Crystal; Space group; System; Method; Result
Cu2ZnIn2Se5; No. 8; cell parameters taken from Cu2CdIn2Se5; MACE-MPA-0+D3(BJ) (machine-learned potential); frequency of the lowest Γ-point optical mode (negative values denote imaginary frequencies) 37.49 cm⁻¹
Hf2SnS5Se; P3m1; -; r2SCAN+D3(BJ); directionally averaged hole effective mass (harmonic mean) 0.333 m₀